{"formula": "TiTaNbCo9", "sg": "No. 38", "case": "neutral vacancy on the Co sublattice (V(Co)) (next to 8 Co, 2 Nb and 2 Ti), 24-atom supercell, referenced to the pure elements", "xc": "r2SCAN meta-GGA", "remark": "doubtful: the cells may differ in a second way, such as a distortion that only some of them made, so their differences needn't come from the stated change", "energy of formation [eV]": 0.82}